DFT results

When C1 O1 Zr2 (P4/mmm) is calculated with DFT-r2SCAN, the density of states within about 0.2 eV of the Fermi level is 0.356 states/eV per atom and the mean Fermi velocity is 7.599 10⁵ m/s.

We ran DFT-r2SCAN on ordered Ta0.25Nb0.75N (Cmm2) and found that its density of states within about 0.2 eV of the Fermi level is 0.062 states/eV per atom.

When In1 Mg4 Zn3 (P4/mmm) is calculated with DFT-PBEsol, the density of states within about 0.2 eV of the Fermi level is 0.333 states/eV per atom.

When Te1 Ti2 (P63/mmc) is calculated with mBEEF, the density of states within about 0.2 eV of the Fermi level is 0.711 states/eV per atom.

When Ba2 Pd1 Sr3 (Immm) (-1.6% biaxial strain in the (001) plane) is calculated with MS0, the density of states within about 0.2 eV of the Fermi level is 0.887 states/eV per atom, the energy relative to the unstrained cell is 2.917 meV/atom and the mean in-plane stress, positive in tension is -0.515 GPa.

We ran OFR2 on Ba2 F1 N2 (C2/c) (+2% biaxial strain in the (001) plane) and found that its density of states within about 0.2 eV of the Fermi level is 0.396 states/eV per atom.

We ran DFT-PBEsol on SrZrSb (I4/mmm) and found that its density of states within about 0.2 eV of the Fermi level is 0.917 states/eV per atom, its shear modulus (Hill average) is 28.85 GPa, its Young's modulus (Hill average) is 71.92 GPa, its elastic constant C11 is 80.20 GPa, its elastic constant C12 is 47.08 GPa and its elastic constant C13 is 27.78 GPa.

We ran DFT (LDA) on Nb3 Ta2 W1 (R-3m) and found that its density of states within about 0.2 eV of the Fermi level is 0.453 states/eV per atom.

When Hf1 Ru3 Sc2 (P4/mmm) is calculated with MS1, the density of states within about 0.2 eV of the Fermi level is 0.535 states/eV per atom.

When In7 Sn2 (P-31m) (+1.6% biaxial strain in the (11-20) plane, other dimensions held) is calculated with WC (remark: doubtful), the density of states within about 0.2 eV of the Fermi level is 0.465 states/eV per atom.

We ran DFT-PBEsol on C1 Ge1 (Pmm2) (remark: doubtful) and found that its density of states within about 0.2 eV of the Fermi level is 0.215 states/eV per atom.

When inverse Heusler Mn2RuSn (F-43m) (-1.5% biaxial strain in the (111) plane) is calculated with DFT-r2SCAN, the density of states within about 0.2 eV of the Fermi level is 0.316 states/eV per atom, the mean Fermi velocity is 4.899 10⁵ m/s, the spin polarisation near the Fermi level is 66.15 %, the largest spin moment on one atom is 3.974 μB, the energy relative to the unstrained cell is 7.296 meV/atom and the mean in-plane stress, positive in tension is -5.099 GPa.